- intermetallic Fe2Al in C2/m: r²SCAN site magnetic moment (max.) 2.66 μ_B, magnetisation μ_0M 1.55 T, magnitude of the spin polarisation P at the Fermi energy 21 %, energetic preference for ferromagnetism over the lowest-lying alternative ordering 62 meV per magnetic atom
- Ca23ZnZr4O32 (calcium zinc zirconium oxide) in Amm2: r2SCAN0 volume per atom 14.2 Å^3/atom
- Ti4WC5 (titanium tungsten carbide) in I4/m, Vac_C[0] defect: r²SCAN vacancy-induced change in total magnetic moment 0.00 μ_B
- Pb2Zr3O8 (lead zirconium oxide) in C2/m: HSE06 computed band gap 4.45 eV
- intermetallic Ti3Co2 in P4/mmm, spin-restricted: r²SCAN volume per atom 13.7 Å^3/atom
- La5In3Br (lanthanum indium bromide) in P6_3/mcm: r2SCAN+rVV10 site magnetic moment (max.) 0.20 μ_B, magnetisation μ_0M 0.00 T, magnitude of the spin polarisation P at the Fermi energy 0.00 %, energetic preference for ferromagnetism over the lowest-lying alternative ordering -11 meV per magnetic atom
- AlHf4N3 (aluminum hafnium nitride) in P6_3/mmc, dilute Ti impurity: r²SCAN solution energy of Ti -0.51 eV, dissolution energy of titanium at saturation 0.10 eV, volume change per Ti solute atom -3.8 Å3
- LuMoO4 (lutetium molybdenum oxide) in C2/c: HSE06 computed min. direct gap 1.58 eV
- melilite-type Ba2MgGe2O7: r2SCAN+rVV10 bulk modulus B_0 83 GPa
- intermetallic ZrNiGa in P-62m, (10-11) face: RPA, on RPBE's structures CO adsorption energy (RPA) -2.46 eV
- cubic RuSe2: r2SCAN+rVV10 bulk modulus B_0 155 GPa
- Li2VSiO5 in P4/nmm: r²SCAN ΔH_f -2.73 eV/atom
- In2Ga3P3S3 in Pmm2: HSE06 net magnetization 0.00 μB per atom
- NaSnO(AsO4) in C2/c, (110) face: r2SCAN+rVV10 specific surface energy 0.92 J m-2
- GdSb2 (gadolinium antimonide) in Cmce, (100) face: r2SCAN+rVV10 specific surface energy 0.85 J m-2
- Hf5N4 (hafnium nitride) in R-3m, (10-17) face: r²SCAN specific surface energy 1.68 J m-2
- intermetallic Ni2Ir in Cmcm, (131) face: RPBE (remark: on (131), next to Ir) dissociative adsorption barrier of gas-phase CH4 (RPBE) 0.85 eV, transition-state energy E_TS for dissociative adsorption of CH4 with the RPBE functional 0.85 eV
- Bi16Ge16RuTe47 in P1: r2SCAN+rVV10 (remark: the magnetic order is undecided) site magnetic moment (max.) 0.80 μ_B, magnetisation μ_0M 0.00 T, magnitude of the spin polarisation P at the Fermi energy 12 %, energetic preference for ferromagnetism over the lowest-lying alternative ordering 0.0 meV per magnetic atom
- InGa2AlO6 (indium gallium aluminum oxide) in Pna2_1: a learned potential, harmonic, on a structure that the potential relaxed and DFT didn't wavenumber of the lowest-lying q = 0 optical phonon computed with an ML potential (negative for an unstable mode) 51 cm⁻¹, highest Γ-point phonon frequency without LO-TO splitting (machine-learning potential) 805 cm⁻¹, minimum phonon frequency over cell-doubling q-points with a machine-learned interatomic potential (negative values denote imaginary frequencies) 39 cm⁻¹, MLIP minimum phonon frequency ω_min (negative if imaginary, otherwise 0) 0 cm⁻¹, maximum phonon frequency (machine-learning potential) 820 cm⁻¹, first moment of the normalised phonon DOS from a machine-learned potential 408 cm⁻¹
- Ca2ZnP2 (calcium zinc phosphide) in Cmc2_1, (011) face: r2SCAN+rVV10 (remark: may be polar) specific surface energy 1.05 J m-2
- defect chalcopyrite ZnGa2S4: HSE06 computed band gap 3.60 eV
- Rb2PtTe2 (rubidium platinum telluride) in Immm: r2SCAN+rVV10 crystallographic density D_x 6.01 g/cc, energy above the lowest-energy combination of other phases -53 meV per atom, E_coh 3.50 eV/atom
- Pr7InNb8O32 in C2: r²SCAN (remark: 4f levels left out) computed band gap 3.82 eV
- intermetallic Sc2Mn3Co in Cmcm, (010) face: r²SCAN vacuum work function 3.52 eV